[r2SCAN] Si vacancy near the interface of HfO2/SiO2 on Si0.75Ge0.25(001) pseudomorphically strained to Si, distance 1.6 Å into Si0.75Ge0.25 from interface 4, (001) lower face of Si0.75Ge0.25 meeting SiO2, site coordinated by 4 Si (remark: one site in one model; includes a wider rearrangement of the stack; not converged with the cell's size; the same calculation in HSE06 missed its lab check): U_eff (q = -1) = 0.48 eV
[ωB97M-V/C-PCM//B3LYP-D4 with no outer waters] complex formation in water ([ZnBr(H2O)5]⁺ + Br⁻ ⇄ [ZnBr2(H2O)2] + 3 H2O) (remark: the same calculation in ωB97M-V/SMD missed its lab check): log K for binding at 25 °C = 5.0